Simulation summary

* CsNaZnS2 (cesium sodium zinc sulfide) (space group No. 15): DFT (r2SCAN) total (electronic + ionic) dielectric constant 9
* rhombohedral LaAlO3 (space group No. 167), -4.5% equibiaxial strain in (0001): SG4 total (electronic + ionic) dielectric constant 25; vs observed: unstrained LaAlO3 (R-3c): static permittivity 23.4 (single crystal, microwave)
* ScInN2 (space group Pmmn): DFT (PBEsol) total (electronic + ionic) dielectric constant 42
* geikielite (MgTiO3), +1% equibiaxial strain in (11-20): DFT (r2SCAN) total (electronic + ionic) dielectric constant 18; vs observed: unstrained MgTiO3 (R-3): static permittivity 17
* B2AsP (space group No. 115), SL with (m, n) = (3, 3): DFT (PBEsol) (remark: doubtful) total (electronic + ionic) dielectric constant 10
* MgZn2Al2O6 (magnesium zinc aluminum oxide) (space group No. 160): DFT (PBEsol) total (electronic + ionic) dielectric constant 10
* Be4Se3O (space group P-43m), -1% uniaxial strain along [110]: N12 total (electronic + ionic) dielectric constant 8
* Mg3CdS4 (magnesium cadmium sulfide) (space group No. 215): DFT (PBEsol) total (electronic + ionic) dielectric constant 7